DFT results

hydroxylated α-cristobalite SiO2(101) (single silanols, 4.9 OH/nm²), band of the antisymmetric Si-O stretch of O bonded to two Si (one mode per cell) at the reacting site after the step Si-O-H* + HfCl4 → Si-O-HfCl3* + HCl (earlier: SiCl4 binds at O-H and loses Cl as HCl, then H2O replaces the grafted group's Cl with OH, releasing HCl (three times)), 1.6 nm² cell | PBEsol (remark: not checked against measurements; the product may have lower forms; rough, from few k-points) | infrared band strength per cell, summed over the two in-plane axes 170 km/mol
NH2/NH-terminated β-Si3N4(0001) (6.0 NH2 nm⁻², 6.0 NH nm⁻²), band of the skeletal bend at Si bonded to C, N and two O (mixed with the Si-C stretch of C bonded to two C and Si; the highest in wavenumber of 3 such; one mode per cell) at the reacting site after the step N-H* + SiPh(OMe)3 → N-SiPh(OMe)2* + MeOH, 1.5 nm² cell | PBEsol (remark: not checked against measurements; the product may have lower forms) | IR intensity per cell with the field normal to the surface 1.7 km/mol
otherwise H-covered Si(110), band of the rock of SiH2 bonded to Cl and Ge (one mode per cell) at the reacting site after the step SiH2Cl2(g) → SiH2Cl* + Cl* (at two bonded surface atoms (bare Ge and bare Ge)), 1.3 nm² cell | r2SCAN+rVV10 (remark: not checked against measurements; the product may have lower forms) | IR intensity per cell with the field normal to the surface 0.4 km/mol
amorphous InGaZnO4 with 6.9 OH per nm², band of the bend of CH bonded to two C and O (mixed with the umbrella of CH3 bonded to C; 2 modes per cell) at the reacting site before the step O-AlMe(OiPr)* + H2O → O-Al(OH)(OiPr)* + CH4 (earlier: AlMe2(OiPr) monomer binds at O-H and loses Me as CH4), 1.2 nm² cell | r2SCAN+rVV10 (remark: not checked against measurements; one small patch, and a learned potential made the glass) | IR intensity per cell with the field normal to the surface 0.0 km/mol
bare ruthenium (0001) substrate, band of the rock of CH2 bonded to C and three Ru (2 modes per cell) at the reacting site after the step ZnEt* → Zn* + Et* (earlier: ZnEt2 dissociates at its bond to Et), 1.0 nm² cell | r2SCAN+rVV10 (remark: not checked against measurements; the product may have lower forms) | IR intensity per cell with the field normal to the surface 0.0 km/mol